crystal	space group	case	functional	remark	effective mass of electrons [m_e]
monoclinic Sn$_{2}$Ge$_{2}$SeTe$_{3}$	Cm	-3% axial strain in the [001] direction	TPSS	doubtful: the gap is so narrow that the bands may be inverted	0.15
LuYAl2O6	P4/mmm, #123	-	PBE	-	0.46
cubic CsRbAgSbCl$_{6}$	F$\bar{4}$3m	-	PBEsol	-	0.35
monoclinic SnSiO$_{3}$	P2/c	-	r2SCAN	-	0.37
trigonal MgZnSSe	P3m1	-	LDA	-	0.16
half-Heusler ScPdSb	F$\bar{4}$3m	-	revPBE	-	0.81
Zn2SnSiO6	R3	+1% biaxial strain in the (11-20) plane	LDA	-	0.26
rhombohedral InGa$_{2}$AlO$_{6}$	R3	+3% axial strain in the [0001] direction	PBEsol	-	0.24